Computed values

amorphous In-Ga-O with In:Ga = 1:2, O atom (bonded to 1 In and 2 Ga; 2.79 Å from the defect) at an O vacancy holding one H (charge -1; as H on metal; the missing O was bonded to 2 In and 1 Ga; nearest metals Ga at 1.6 Å, In at 2.4 Å, In at 2.5 Å, Ga at 3.2 Å and Ga at 3.4 Å) by HSE06 on r²SCAN geometries (remark: such values missed their lab check; a learned potential made the glass; metals trap two of the electrons, and in HSE06 such forms are almost never as stable as charge +1; includes a lasting rearrangement of the glass) → ¹⁷O C_Q 5.36 MHz